We ran PBE on a neutral zinc monovacancy in C15 Zn$_{2}$Hf [No. 227] (Zn-rich environment, 24 atoms per supercell) and found that its formation energy is 1.70 eV.
We ran PBEsol on neutral copper at an interstitial site in zinc-blende hafnium monocarbide [No. 216] (Hf-rich environment, 32 atoms per supercell) and found that its formation energy is -0.95 eV.